DFT results

## near-interfacial Si-site C in the Al2O3/4H-SiC(0001) system, site bonded to 3 C + 1 O, 1.0 Å into 4H-SiC from interface 1 on its Si face (0001) against Al2O3
hybrid DFT (HSE06) results
remark: one site in one model; a metastable level; includes a wider rearrangement of the stack; this method missed its lab check
transition level above valence band of 4H-SiC (+2/+1): 0.16 eV
transition level below conduction band of 4H-SiC (+2/+1): 2.98 eV
transition level above valence band of amorphous Al2O3 (+2/+1): 1.76 eV
transition level below conduction band of amorphous Al2O3 (+2/+1): 3.68 eV

## hydroxylated monoclinic HfO2(001), with 7.6 bridging OH per nm², band of the O-H stretch of hydrogen-bonded OH bonded to two Hf (3 modes per cell) at the reacting site before the step O-H* + MoO2Cl2 → O-MoO2Cl* + HCl, 1.1 nm² cell
rev-vdW-DF2 results
remark: such values missed their lab check in r2SCAN+rVV10
harmonic wavenumber (intensity-weighted mean): 3246 cm-1

## ZrN (Fm-3m), Ge migration by the interstitial mechanism
PBEsol on r2SCAN geometries results
remark: not checked against measurements
migration barrier (in all three dimensions): 3.12 eV
solution energy at the highest saddle (against bulk Ge): 11.31 eV

## α-quartz SiO2 (P3221), Tc on Si's site, charge -1, spin 2, about C2 symmetry, nucleus: Tc with 4 O at 1.93 to 1.97 Å, part of the defect and with the most spin
PBEsol on HSE06 geometries results
remark: transition-metal guests' couplings missed their lab check; the orbital term is left out, and may be large
isotropic ⁹⁹Tc hyperfine coupling a: 31.7 MHz
axial ⁹⁹Tc hyperfine coupling b (A∥ = a + 2b): 13.2 MHz

## gaseous LaCl3(PMe3), name: trichloro(trimethylphosphine)lanthanum
ωB97M-V//ωB97X-D3(BJ) results
P 3p share of the orbital emptied by vertical ionization: 48 %
Cl 3p share of the orbital emptied by vertical ionization: 11 %
C 2p share of the orbital emptied by vertical ionization: 10 %
La 5d share of the orbital emptied by vertical ionization: 9 %
H 1s share of the orbital emptied by vertical ionization: 9 %
P 3s share of the orbital emptied by vertical ionization: 6 %

## an O vacancy near the interface of amorphous Al2O3 on bixbyite In2O3(001), 1.1 Å into the amorphous Al2O3 from interface 2, at a site bonded to 3 Al + 1 In
TASK results
remark: one site in one model; one charge is only metastable; a charge may be bound only by the small cell; the same calculation in HSE06 missed its lab check
transition level above valence band of bixbyite In2O3 (+1/0): 2.82 eV

## cubic yttrium oxide (Ia-3), Ge substituting for Y next to a H interstitial defect, q = +2, 6-fold coordinated Y site, host Y–O bond lengths 2.25–2.33 Å
DFT (r2SCAN) results
remark: such values missed their lab check
initial-state O 1s binding-energy shift from the perfect crystal (one atom 1.1 Å from the defect's centre): 1.86 eV
initial-state O 1s binding-energy shift from the perfect crystal (one atom 2.1 Å from the defect's centre): 1.62 eV
initial-state O 1s binding-energy shift from the perfect crystal (one atom 2.3 Å from the defect's centre): 1.60 eV
initial-state O 1s binding-energy shift from the perfect crystal (one atom 2.4 Å from the defect's centre): 1.51 eV
initial-state O 1s binding-energy shift from the perfect crystal (one atom 3.5 Å from the defect's centre): 0.69 eV
initial-state O 1s binding-energy shift from the perfect crystal (one atom 3.8 Å from the defect's centre, the 3rd highest in value of 3 sorts there): 0.07 eV

## amorphous In-Ga-Zn oxide (In:Ga:Zn = 1:3:2), O atom (bonded to 1 In, 1 Ga and 2 Zn; 3.84 Å from the defect) at an O vacancy (charge +2; the missing O was bonded to 2 In, 1 Ga and 1 Zn; nearest metals Zn at 2.2 Å, In at 2.3 Å, In at 2.3 Å, Ga at 2.9 Å and Ga at 3.2 Å)
LAK on r2SCAN geometries results
remark: such values missed their lab check; a learned potential made the glass
quadrupole coupling C_Q of ¹⁷O: -2.58 MHz